Relaxed structures from a DFT study of these cases:
- the reaction Ba(NH3)* + NH3(g) → Ba(NH3)2* at a top Ba atom (originally bonded to 7 F) on BaF2(111)
- the reaction Ba(NH3)2* + 2 F* → Ba vacancy + BaF2(NH3)2(g) at a top Ba atom (originally bonded to 7 F) on BaF2(111)
- the reaction Ba* + 2 F* → Ba vacancy + BaF2(g) at a top Ba atom (originally bonded to 7 F) on BaF2(111)
- the reaction Ba* + 2 F* + 2 NH3(g) → Ba vacancy + BaF2(NH3)2(g) at a top Ba atom (originally bonded to 7 F) on BaF2(111)
- the etch reaction BaF2(s) + 2 NH3(g) → BaF2(NH3)2(g) of bulk BaF2 (Fm-3m)
- a top Ba atom (originally bonded to 7 F) carrying 1 NH3 on BaF2(111)
- a top Ba atom (originally bonded to 7 F) carrying 2 NH3 on BaF2(111)

They can include metastable forms and reference structures, such as a clean host or a free molecule. Learned potentials proposed many of the starting structures, and made any amorphous part.

A slab (27 Ba, 54 F, 6 H and 2 N atoms), relaxed in r2SCAN+rVV10 with the first 18 atoms held:
89
Lattice="13.0726 0 0 6.5363 11.3212 0 0 0 27.5" pbc="T T F"
F 0 -0.001 6
F 4.357 -0.001 6
F 8.715 -0.001 6
F 2.179 3.773 6
F 6.536 3.773 6.001
F 10.894 3.773 6.001
F 4.357 7.547 6.001
F 8.715 7.547 6.001
F 13.072 7.547 6
Ba 4.357 2.515 6.801
Ba 8.715 2.515 6.802
Ba 13.072 2.515 6.801
Ba 6.536 6.289 6.801
Ba 10.893 6.289 6.801
Ba 15.251 6.289 6.801
Ba 8.715 10.063 6.801
Ba 13.072 10.063 6.801
Ba 17.43 10.063 6.801
F 2.177 1.256 7.702
F 6.536 1.259 7.711
F 10.893 1.258 7.707
F 4.357 5.031 7.699
F 8.714 5.029 7.712
F 13.072 5.03 7.708
F 6.534 8.806 7.709
F 10.896 8.803 7.7
F 15.253 8.805 7.714
F 4.357 2.515 9.433
F 8.712 2.517 9.441
F 13.07 2.515 9.435
F 6.538 6.289 9.434
F 10.892 6.283 9.44
F 15.247 6.289 9.436
F 8.716 10.059 9.435
F 13.079 10.065 9.441
F 17.429 10.068 9.437
Ba 2.179 1.254 10.337
Ba 10.89 1.261 10.345
Ba 4.358 5.035 10.338
Ba 13.073 5.028 10.35
Ba 10.903 8.799 10.332
Ba 6.532 1.269 10.357
Ba 8.703 5.026 10.362
Ba 6.53 8.803 10.352
Ba 15.262 8.803 10.361
F 8.717 7.552 11.249
F 10.894 11.312 11.243
F 8.712 0.001 11.265
F 13.068 0.004 11.253
F 2.178 3.766 11.256
F 6.52 3.78 11.286
F 10.894 3.775 11.266
F 4.363 7.547 11.256
F 13.086 7.544 11.263
F 2.173 1.246 12.972
F 6.528 1.267 12.999
F 10.887 1.263 12.99
F 4.331 5.042 12.955
F 8.709 5.023 13.001
F 13.086 5.026 12.996
F 6.521 8.824 13.001
F 10.923 8.787 12.971
F 15.282 8.798 13.025
Ba 0.007 0.014 13.879
Ba 8.697 0.026 13.887
Ba 2.2 3.755 13.886
Ba 10.882 3.776 13.898
Ba 4.386 7.508 13.944
Ba 13.089 7.537 13.894
Ba 8.74 7.555 13.872
Ba 10.898 11.287 13.871
Ba 6.466 3.805 13.962
F 4.318 2.401 14.687
F 8.693 2.528 14.729
F 13.078 2.519 14.708
F 6.633 6.344 14.686
F 10.91 6.29 14.711
F 8.714 10.063 14.707
F 13.085 10.051 14.719
F 15.218 6.265 14.812
F 17.425 10.149 14.787
N 4.45 4.973 16.234
H 3.555 5.459 16.176
H 17.35 9.168 16.429
H 5.082 5.612 16.703
H 4.325 4.159 16.825
N 17.351 8.246 16.87
H 16.457 8.124 17.332
H 4.985 8.256 17.597

A slab (27 Ba, 54 F, 6 H and 2 N atoms), relaxed in r2SCAN+rVV10 with the first 18 atoms held:
89
Lattice="13.0726 0 0 6.5363 11.3212 0 0 0 27.5" pbc="T T F"
F 0 -0.001 6
F 4.357 -0.001 6
F 8.715 -0.001 6
F 2.179 3.773 6
F 6.536 3.773 6.001
F 10.894 3.773 6.001
F 4.357 7.547 6.001
F 8.715 7.547 6.001
F 13.072 7.547 6
Ba 4.357 2.515 6.801
Ba 8.715 2.515 6.802
Ba 13.072 2.515 6.801
Ba 6.536 6.289 6.801
Ba 10.893 6.289 6.801
Ba 15.251 6.289 6.801
Ba 8.715 10.063 6.801
Ba 13.072 10.063 6.801
Ba 17.43 10.063 6.801
F 2.178 1.258 7.71
F 6.537 1.257 7.702
F 10.894 1.259 7.707
F 4.358 5.032 7.699
F 8.714 5.03 7.708
F 13.073 5.029 7.712
F 6.534 8.805 7.714
F 10.891 8.803 7.7
F 15.252 8.806 7.709
F 4.358 2.516 9.433
F 8.716 2.515 9.436
F 13.075 2.517 9.44
F 6.54 6.29 9.435
F 10.894 6.283 9.44
F 15.249 6.289 9.435
F 8.708 10.064 9.44
F 13.07 10.059 9.435
F 17.43 10.068 9.437
Ba 6.534 1.256 10.338
Ba 10.896 1.261 10.345
Ba 4.356 5.036 10.338
Ba 10.885 8.798 10.332
Ba 2.181 1.268 10.356
Ba 8.713 5.028 10.351
Ba 13.083 5.026 10.362
Ba 6.525 8.803 10.36
Ba 15.257 8.804 10.352
F 10.893 11.312 11.242
F 0.003 0.002 11.264
F 8.718 0.004 11.252
F 2.193 3.779 11.286
F 6.534 3.767 11.258
F 10.894 3.775 11.267
F 8.701 7.544 11.264
F 17.425 7.547 11.255
F 13.071 7.551 11.25
F 6.542 1.247 12.973
F 2.186 1.265 12.998
F 10.898 1.264 12.99
F 4.38 5.045 12.955
F 8.7 5.025 12.998
F 13.08 5.024 13.001
F 6.507 8.8 13.024
F 10.866 8.784 12.971
F 15.267 8.823 13.002
Ba 0.017 0.026 13.885
Ba 8.706 0.016 13.879
Ba 6.511 3.757 13.891
Ba 10.905 3.776 13.898
Ba 8.699 7.537 13.894
Ba 17.405 7.511 13.943
Ba 13.05 7.553 13.874
Ba 10.89 11.285 13.869
Ba 2.249 3.803 13.96
F 4.393 2.398 14.678
F 8.707 2.52 14.71
F 13.093 2.529 14.728
F 10.88 6.29 14.712
F 15.158 6.34 14.698
F 8.703 10.051 14.718
F 13.075 10.062 14.708
F 6.571 6.27 14.81
F 17.434 10.151 14.784
N 4.276 4.98 16.239
H 5.169 5.47 16.192
H 17.469 9.175 16.427
H 3.624 5.634 16.658
H 4.385 4.194 16.869
N 17.447 8.254 16.871
H 5.239 8.141 17.388
H 16.697 8.26 17.551

A slab (27 Ba, 54 F, 6 H and 2 N atoms), relaxed in r2SCAN+rVV10 with the first 18 atoms held:
89
Lattice="13.0726 0 0 6.5363 11.3212 0 0 0 27.5" pbc="T T F"
F 0 -0.001 6
F 4.357 -0.001 6
F 8.715 -0.001 6
F 2.179 3.773 6
F 6.536 3.773 6.001
F 10.894 3.773 6.001
F 4.357 7.547 6.001
F 8.715 7.547 6.001
F 13.072 7.547 6
Ba 4.357 2.515 6.801
Ba 8.715 2.515 6.802
Ba 13.072 2.515 6.801
Ba 6.536 6.289 6.801
Ba 10.893 6.289 6.801
Ba 15.251 6.289 6.801
Ba 8.715 10.063 6.801
Ba 13.072 10.063 6.801
Ba 17.43 10.063 6.801
F 2.178 1.256 7.702
F 6.536 1.258 7.71
F 10.893 1.259 7.707
F 4.357 5.032 7.699
F 8.715 5.029 7.711
F 13.073 5.031 7.709
F 6.534 8.807 7.71
F 10.895 8.803 7.699
F 15.252 8.805 7.714
F 4.357 2.516 9.433
F 8.712 2.516 9.441
F 13.071 2.515 9.436
F 6.538 6.289 9.434
F 10.893 6.282 9.441
F 15.248 6.29 9.437
F 8.715 10.06 9.436
F 13.078 10.065 9.44
F 17.428 10.068 9.438
Ba 2.18 1.257 10.338
Ba 10.89 1.262 10.345
Ba 4.359 5.036 10.339
Ba 10.902 8.798 10.332
Ba 6.533 1.268 10.358
Ba 8.704 5.024 10.362
Ba 13.075 5.028 10.353
Ba 6.529 8.804 10.352
Ba 15.26 8.804 10.361
F 8.714 7.55 11.247
F 10.894 11.311 11.242
F 8.712 0.002 11.266
F 13.069 0.005 11.251
F 2.182 3.768 11.261
F 6.521 3.779 11.286
F 10.894 3.776 11.268
F 4.362 7.548 11.257
F 13.084 7.545 11.264
F 2.174 1.247 12.974
F 6.531 1.265 12.999
F 10.889 1.266 12.991
F 4.341 5.047 12.954
F 8.704 5.022 13.001
F 13.087 5.025 12.999
F 6.518 8.82 13.006
F 10.915 8.784 12.969
F 15.279 8.802 13.023
Ba 8.699 0.025 13.892
Ba 13.082 0.02 13.875
Ba 2.211 3.76 13.897
Ba 10.885 3.776 13.9
Ba 4.373 7.512 13.943
Ba 8.736 7.55 13.868
Ba 13.084 7.539 13.896
Ba 10.897 11.284 13.869
Ba 6.467 3.801 13.96
F 4.328 2.396 14.671
F 8.694 2.529 14.73
F 13.084 2.521 14.711
F 6.63 6.34 14.718
F 10.905 6.29 14.711
F 8.705 10.056 14.714
F 13.08 10.054 14.711
F 15.213 6.275 14.794
F 17.431 10.149 14.78
N 4.402 4.997 16.239
H 3.508 5.487 16.217
H 17.724 9.184 16.411
H 5.073 5.664 16.604
N 4.817 8.268 16.835
H 4.321 4.236 16.904
H 5.802 8.22 17.07
H 17.377 8.228 17.707

A slab (27 Ba, 54 F, 6 H and 2 N atoms), relaxed in r2SCAN+rVV10 with the first 18 atoms held:
89
Lattice="13.0726 0 0 6.5363 11.3212 0 0 0 27.5" pbc="T T F"
F 0 -0.001 6
F 4.357 -0.001 6
F 8.715 -0.001 6
F 2.179 3.773 6
F 6.536 3.773 6.001
F 10.894 3.773 6.001
F 4.357 7.547 6.001
F 8.715 7.547 6.001
F 13.072 7.547 6
Ba 4.357 2.515 6.801
Ba 8.715 2.515 6.802
Ba 13.072 2.515 6.801
Ba 6.536 6.289 6.801
Ba 10.893 6.289 6.801
Ba 15.251 6.289 6.801
Ba 8.715 10.063 6.801
Ba 13.072 10.063 6.801
Ba 17.43 10.063 6.801
F 2.179 1.26 7.71
F 6.535 1.256 7.701
F 10.894 1.258 7.706
F 4.358 5.031 7.697
F 8.715 5.031 7.708
F 13.072 5.029 7.712
F 6.535 8.803 7.715
F 10.892 8.805 7.7
F 15.254 8.806 7.71
F 4.357 2.516 9.433
F 8.718 2.513 9.432
F 13.075 2.516 9.439
F 6.538 6.291 9.437
F 10.894 6.284 9.436
F 15.25 6.289 9.431
F 8.708 10.066 9.438
F 13.071 10.06 9.433
F 17.43 10.068 9.437
Ba 6.535 1.255 10.335
Ba 10.897 1.259 10.344
Ba 4.356 5.037 10.336
Ba 8.714 5.028 10.347
Ba 10.884 8.801 10.33
Ba 2.182 1.269 10.356
Ba 13.083 5.026 10.358
Ba 6.524 8.801 10.362
Ba 15.258 8.802 10.353
F 13.067 7.551 11.245
F 10.892 11.314 11.245
F 0.004 -0.001 11.264
F 8.718 0.003 11.253
F 2.192 3.78 11.285
F 6.537 3.767 11.251
F 10.893 3.772 11.263
F 8.703 7.546 11.261
F 17.424 7.545 11.259
F 6.538 1.248 12.973
F 2.187 1.269 13
F 10.898 1.262 12.988
F 4.383 5.036 12.952
F 8.705 5.023 12.991
F 13.076 5.022 12.992
F 6.504 8.797 13.025
F 10.865 8.795 12.968
F 15.268 8.822 13.002
Ba 0.015 0.022 13.886
Ba 8.707 0.012 13.879
Ba 6.518 3.757 13.883
Ba 10.905 3.776 13.894
Ba 8.701 7.541 13.892
Ba 13.044 7.556 13.868
Ba 10.888 11.293 13.876
Ba 2.242 3.809 13.955
Ba 4.329 7.495 13.957
F 4.396 2.41 14.707
F 8.708 2.519 14.708
F 13.096 2.531 14.728
F 10.878 6.291 14.707
F 15.144 6.341 14.675
F 8.702 10.054 14.718
F 13.073 10.064 14.714
F 6.583 6.267 14.8
F 17.434 10.144 14.787
N 4.301 4.986 16.224
H 5.203 5.458 16.187
H 17.445 9.171 16.429
H 4.42 4.115 16.73
H 3.693 5.591 16.765
N 17.406 8.26 16.891
H 5.163 8.172 17.467
H 16.614 8.274 17.522

A molecule (1 Ba, 2 F, 6 H and 2 N atoms), relaxed in r2SCAN+rVV10:
11
pbc="F F F"
Ba -0.235 -1.195 0.482
F -0.533 -1.814 2.604
F 0.165 1.101 0.125
N -2.439 0.389 -0.592
H -1.68 1.067 -0.467
H -3.196 0.667 0.022
H -2.789 0.491 -1.537
N 2.505 -0.4 -0.131
H 3.189 -0.352 0.615
H 1.982 0.482 -0.124
H 3.031 -0.436 -0.996

A molecule (1 Ba, 2 F, 6 H and 2 N atoms), relaxed in r2SCAN+rVV10:
11
pbc="F F F"
Ba -0.091 0.169 -0.235
F 1.023 1.032 1.565
F -0.474 -2.086 -0.235
N 2.674 1.051 -0.71
H 3.431 0.379 -0.763
H 2.495 1.23 0.283
H 3.03 1.908 -1.115
N -2.864 -0.69 0.253
H -3.658 -0.743 -0.373
H -3.243 -0.697 1.192
H -2.323 -1.553 0.137
